Calculated properties

Crystal, Symmetry, Theory, Shear modulus [GPa], Young's modulus [GPa]
O'3-NaNiO2, C2/m, r2SCAN+U, 81, 199